Simulation summary

Calculations on 1T-NbS2 with LDA yield a formation energy from the elements of -1.33 eV/atom. In experiments on NbS2 (phase not stated), the formation enthalpy is -356 kJ/mol (298.15 K). With WC, we obtain for Mn2Fe4SnSi [P4/mmm, tetragonal] (1 + 1 superlattice) (remark: doubtful: the average over energy may be far from the value at the Fermi level itself, and can even change the other way) a degree of spin polarisation around EF of 61.43 %.